First-principles data

crystal	space group	case	functional	ionization energy [eV]
Ag2MgSnSe4	I-4	(112) surface, ending in Se (out of 4 Se) over Ag2MgSn, from the bulk band edges	r²SCAN+rVV10	6.62
Sc2CF2	R-3m	(0001) surface, ending in F over Sc, from the bulk band edges	HSE	5.21